Q: What does r2SCAN+SOC give for electrons in the conduction band of Ag2 Cr2 O7 [No. 2] (remark: The undoped crystal's own electrons and holes change the coefficient by 10 μV/K or more up to 10¹⁸ per cm³ at 900 K, and the second set's often at heavier doping and lower temperature too. Those values hang on the gap, and on giving electrons and holes the same relaxation time. r2SCAN usually makes a gap too narrow. HSE06 gives these bands a gap of 2.42 eV; The electrons are so heavy that they may hop rather than move in bands, which the calculation assumes)?
A: The Seebeck coefficient at 900 K (doping 1e+18 per cm³) is -707 μV/K, the Seebeck coefficient at 900 K (doping 1e+19 per cm³) is -620 μV/K, the Seebeck coefficient at 900 K (doping 1e+20 per cm³) is -423 μV/K and the Seebeck coefficient at 900 K (doping 1e+21 per cm³) is -224 μV/K.

Task: estimate the r2SCAN+SOC result for electrons in the conduction band of famatinite-type Cu3SbSe4 (remark: The undoped crystal's own electrons and holes change the coefficient by 10 μV/K or more up to 10²¹ per cm³ at 300 K, up to 10²¹ at 600 K and up to 10²¹ at 900 K, and the second set's often at heavier doping and lower temperature too. Those values, of which some even have their sign reversed, hang on the overlap, and on giving electrons and holes the same relaxation time. r2SCAN can close a real gap. HSE06 gives these bands no gap).
Answer: Seebeck coefficient at 900 K (doping 1e+18 per cm³) 44 μV/K, Seebeck coefficient at 900 K (doping 1e+19 per cm³) 44 μV/K, Seebeck coefficient at 900 K (doping 1e+20 per cm³) 42 μV/K and Seebeck coefficient at 900 K (doping 1e+21 per cm³) 14 μV/K

Task: estimate the r2SCAN+SOC result for holes in the valence band of Al2 Mg1 O16 Si6 [No. 1] (remark: The holes are so heavy that they may hop rather than move in bands, which the calculation assumes).
Answer: Seebeck coefficient at 900 K (doping 1e+18 per cm³) 821 μV/K, Seebeck coefficient at 900 K (doping 1e+19 per cm³) 622 μV/K, Seebeck coefficient at 900 K (doping 1e+20 per cm³) 424 μV/K and Seebeck coefficient at 900 K (doping 1e+21 per cm³) 228 μV/K

Q: What does r2SCAN+SOC give for holes in HfS2 [R-3m] (remark: The undoped crystal's own electrons and holes change the coefficient by 10 μV/K or more up to 10¹⁸ per cm³ at 900 K, and the second set's often at heavier doping and lower temperature too. Those values hang on the gap, and on giving electrons and holes the same relaxation time. r2SCAN usually makes a gap too narrow. HSE06 gives these bands a gap of 1.80 eV)?
A: The Seebeck coefficient at 900 K (doping 1e+18 per cm³) is 693 μV/K, the Seebeck coefficient at 900 K (doping 1e+19 per cm³) is 516 μV/K, the Seebeck coefficient at 900 K (doping 1e+20 per cm³) is 319 μV/K and the Seebeck coefficient at 900 K (doping 1e+21 per cm³) is 137 μV/K.

Q: What does HSE06+SOC give for holes in the valence band of Be1 Mg1 Te2 [No. 31]?
A: The Seebeck coefficient at 900 K (doping 1e+18 per cm³) is 615 μV/K, the Seebeck coefficient at 900 K (doping 1e+19 per cm³) is 418 μV/K, the Seebeck coefficient at 900 K (doping 1e+20 per cm³) is 235 μV/K and the Seebeck coefficient at 900 K (doping 1e+21 per cm³) is 94 μV/K.

Q: What does HSE06+SOC give for holes in the valence band of F1 Ge1 O4 P1 [No. 62]?
A: The Seebeck coefficient at 900 K (doping 1e+18 per cm³) is 818 μV/K, the Seebeck coefficient at 900 K (doping 1e+19 per cm³) is 619 μV/K, the Seebeck coefficient at 900 K (doping 1e+20 per cm³) is 420 μV/K and the Seebeck coefficient at 900 K (doping 1e+21 per cm³) is 220 μV/K.

Task: estimate the r2SCAN+SOC result for holes in the valence band of rutile-type CaCl2.
Answer: Seebeck coefficient at 900 K (doping 1e+18 per cm³) 765 μV/K, Seebeck coefficient at 900 K (doping 1e+19 per cm³) 567 μV/K, Seebeck coefficient at 900 K (doping 1e+20 per cm³) 371 μV/K and Seebeck coefficient at 900 K (doping 1e+21 per cm³) 194 μV/K

Task: estimate the HSE result for electrons in the conduction band of Bi2 Li3 Tb1 [No. 164].
Answer: Seebeck coefficient at 900 K (doping 1e+18 per cm³) -4 μV/K, Seebeck coefficient at 900 K (doping 1e+19 per cm³) -21 μV/K, Seebeck coefficient at 900 K (doping 1e+20 per cm³) -144 μV/K and Seebeck coefficient at 900 K (doping 1e+21 per cm³) -119 μV/K

Q: What does HSE06+SOC give for electrons in Ta2Pt3S8 [Pbam]?
A: The Seebeck coefficient at 900 K (doping 1e+18 per cm³) is -641 μV/K, the Seebeck coefficient at 900 K (doping 1e+19 per cm³) is -458 μV/K, the Seebeck coefficient at 900 K (doping 1e+20 per cm³) is -260 μV/K and the Seebeck coefficient at 900 K (doping 1e+21 per cm³) is -69 μV/K.

Task: estimate the HSE06+SOC result for holes in cubic Ba2BiTaO6 [Fm-3m].
Answer: Seebeck coefficient at 900 K (doping 1e+18 per cm³) 634 μV/K, Seebeck coefficient at 900 K (doping 1e+19 per cm³) 436 μV/K, Seebeck coefficient at 900 K (doping 1e+20 per cm³) 246 μV/K and Seebeck coefficient at 900 K (doping 1e+21 per cm³) 101 μV/K

Q: What does HSE06+SOC give for electrons in AuAlS2 [R-3m]?
A: The Seebeck coefficient at 900 K (doping 1e+18 per cm³) is -593 μV/K, the Seebeck coefficient at 900 K (doping 1e+19 per cm³) is -395 μV/K, the Seebeck coefficient at 900 K (doping 1e+20 per cm³) is -205 μV/K and the Seebeck coefficient at 900 K (doping 1e+21 per cm³) is -65 μV/K.

Q: What does r2SCAN+SOC give for electrons in Ge3F8 [P21/c]?
A: The Seebeck coefficient at 900 K (doping 1e+18 per cm³) is -733 μV/K, the Seebeck coefficient at 900 K (doping 1e+19 per cm³) is -535 μV/K, the Seebeck coefficient at 900 K (doping 1e+20 per cm³) is -337 μV/K and the Seebeck coefficient at 900 K (doping 1e+21 per cm³) is -140 μV/K.

Q: What does r2SCAN+SOC give for electrons in the conduction band of Pd1 S1 Sn1 [No. 29] (remark: The undoped crystal's own electrons and holes change the coefficient by 10 μV/K or more up to 10¹⁸ per cm³ at 300 K, up to 10¹⁹ at 600 K and up to 10²⁰ at 900 K, and the second set's often at heavier doping and lower temperature too. Those values hang on the gap, and on giving electrons and holes the same relaxation time. r2SCAN usually makes a gap too narrow. HSE06 gives these bands a gap of 0.33 eV)?
A: The Seebeck coefficient at 900 K (doping 1e+18 per cm³) is -66 μV/K, the Seebeck coefficient at 900 K (doping 1e+19 per cm³) is -82 μV/K, the Seebeck coefficient at 900 K (doping 1e+20 per cm³) is -169 μV/K and the Seebeck coefficient at 900 K (doping 1e+21 per cm³) is -103 μV/K.

Task: estimate the HSE06+SOC result for holes in Cu3PSe4 [I-42m].
Answer: Seebeck coefficient at 900 K (doping 1e+18 per cm³) 477 μV/K, Seebeck coefficient at 900 K (doping 1e+19 per cm³) 498 μV/K, Seebeck coefficient at 900 K (doping 1e+20 per cm³) 309 μV/K and Seebeck coefficient at 900 K (doping 1e+21 per cm³) 150 μV/K

Task: estimate the r2SCAN+SOC result for holes in the valence band of Cu2 O2 S1 Se1 Y2 [No. 99].
Answer: Seebeck coefficient at 900 K (doping 1e+18 per cm³) 756 μV/K, Seebeck coefficient at 900 K (doping 1e+19 per cm³) 557 μV/K, Seebeck coefficient at 900 K (doping 1e+20 per cm³) 360 μV/K and Seebeck coefficient at 900 K (doping 1e+21 per cm³) 171 μV/K

Task: estimate the r2SCAN+SOC result for holes in the valence band of α-quartz-type BAsO4 (remark: The holes are so heavy that they may hop rather than move in bands, which the calculation assumes).
Answer: Seebeck coefficient at 900 K (doping 1e+18 per cm³) 887 μV/K, Seebeck coefficient at 900 K (doping 1e+19 per cm³) 689 μV/K, Seebeck coefficient at 900 K (doping 1e+20 per cm³) 491 μV/K and Seebeck coefficient at 900 K (doping 1e+21 per cm³) 292 μV/K

Q: What does HSE06+SOC give for electrons in BaSnF4 [P4/nmm]?
A: The Seebeck coefficient at 900 K (doping 1e+18 per cm³) is -662 μV/K, the Seebeck coefficient at 900 K (doping 1e+19 per cm³) is -463 μV/K, the Seebeck coefficient at 900 K (doping 1e+20 per cm³) is -265 μV/K and the Seebeck coefficient at 900 K (doping 1e+21 per cm³) is -80 μV/K.

Q: What does r2SCAN+SOC give for electrons in the conduction band of Co1 Si3 Tb1 [No. 107] (remark: The undoped crystal's own electrons and holes change the coefficient by 10 μV/K or more up to 10²¹ per cm³ at 300 K, up to 10²¹ at 600 K and up to 10²¹ at 900 K, and the second set's often at heavier doping and lower temperature too. Those values, of which some even have their sign reversed, hang on the overlap, and on giving electrons and holes the same relaxation time)?
A: The Seebeck coefficient at 900 K (doping 1e+18 per cm³) is -1 μV/K, the Seebeck coefficient at 900 K (doping 1e+19 per cm³) is -1 μV/K, the Seebeck coefficient at 900 K (doping 1e+20 per cm³) is -1 μV/K and the Seebeck coefficient at 900 K (doping 1e+21 per cm³) is -3 μV/K.

Q: What does r2SCAN+SOC give for electrons in the conduction band of Cu1 Ga1 O4 Pt1 [No. 74] (remark: The undoped crystal's own electrons and holes change the coefficient by 10 μV/K or more up to 10¹⁹ per cm³ at 600 K and up to 10²⁰ at 900 K, and the second set's often at heavier doping and lower temperature too. Those values hang on the gap, and on giving electrons and holes the same relaxation time. r2SCAN usually makes a gap too narrow. HSE06 gives these bands a gap of 1.43 eV)?
A: The Seebeck coefficient at 900 K (doping 1e+18 per cm³) is -307 μV/K, the Seebeck coefficient at 900 K (doping 1e+19 per cm³) is -314 μV/K, the Seebeck coefficient at 900 K (doping 1e+20 per cm³) is -281 μV/K and the Seebeck coefficient at 900 K (doping 1e+21 per cm³) is -155 μV/K.

Q: What does HSE06+SOC give for electrons in the conduction band of inverse spinel Mg2SnO4 [No. 74]?
A: The Seebeck coefficient at 900 K (doping 1e+18 per cm³) is -494 μV/K, the Seebeck coefficient at 900 K (doping 1e+19 per cm³) is -298 μV/K and the Seebeck coefficient at 900 K (doping 1e+20 per cm³) is -125 μV/K.

Q: What does r2SCAN+SOC give for holes in skutterudite CoAs3 [Im-3] (remark: The undoped crystal's own electrons and holes change the coefficient by 10 μV/K or more up to 10¹⁹ per cm³ at 600 K and up to 10¹⁹ at 900 K, and the second set's often at heavier doping and lower temperature too. Those values hang on the gap, and on giving electrons and holes the same relaxation time. r2SCAN usually makes a gap too narrow. HSE06 gives these bands a gap of 0.58 eV)?
A: The Seebeck coefficient at 900 K (doping 1e+18 per cm³) is 79 μV/K, the Seebeck coefficient at 900 K (doping 1e+19 per cm³) is 96 μV/K and the Seebeck coefficient at 900 K (doping 1e+20 per cm³) is 80 μV/K.

Q: What does HSE06+SOC give for holes in the valence band of La2 O7 Sr1 W1 [No. 14] (remark: The holes are so heavy that they may hop rather than move in bands, which the calculation assumes)?
A: The Seebeck coefficient at 900 K (doping 1e+18 per cm³) is 815 μV/K, the Seebeck coefficient at 900 K (doping 1e+19 per cm³) is 617 μV/K, the Seebeck coefficient at 900 K (doping 1e+20 per cm³) is 419 μV/K and the Seebeck coefficient at 900 K (doping 1e+21 per cm³) is 220 μV/K.

Task: estimate the r2SCAN+SOC result for electrons in the conduction band of matlockite-type BaHBr.
Answer: Seebeck coefficient at 900 K (doping 1e+18 per cm³) -557 μV/K, Seebeck coefficient at 900 K (doping 1e+19 per cm³) -360 μV/K and Seebeck coefficient at 900 K (doping 1e+20 per cm³) -175 μV/K

Task: estimate the HSE06+SOC result for holes in the valence band of As2 Ca1 O8 Sr2 [No. 166].
Answer: Seebeck coefficient at 900 K (doping 1e+18 per cm³) 858 μV/K, Seebeck coefficient at 900 K (doping 1e+19 per cm³) 660 μV/K, Seebeck coefficient at 900 K (doping 1e+20 per cm³) 462 μV/K and Seebeck coefficient at 900 K (doping 1e+21 per cm³) 266 μV/K